DFT results

Task: estimate the GGA-PBEsol result for Rh4Co2Al3Pt3 (space group Cmmm) (1 + 1 superlattice).
Answer: mean distance from Pt to its 8 nearest neighbours 2.709 Å

Task: estimate the r²SCAN result for V10PtRh (space group No. 47) ((1+1) SL).
Answer: mean distance from Pt to its 8 nearest neighbours 2.612 Å